{"compound": "rutile TiO2", "space_group": "P4_2/mnm", "system": "hydrogen interstitial defect next to a hydrogen interstitial defect, charge 0, spin 1, about C1 symmetry, nucleus: Ti with 6 O at 1.99 to 2.04 Å, 5.46 Å from the atom with the most spin", "method": "HSE06", "remark": "hardly checked against measurements for such a metal; much of the isotropic part may be the PAW potential's error; the orbital term is left out, and may be large", "smallest-magnitude principal value of the ⁴⁷Ti hyperfine tensor [MHz]": 5.56, "intermediate-magnitude principal value of the ⁴⁷Ti hyperfine tensor [MHz]": 10.7, "principal titanium-47 hyperfine parameter of greatest magnitude [MHz]": 27.9, "core contribution to A_iso(⁴⁷Ti) [MHz]": 23.6}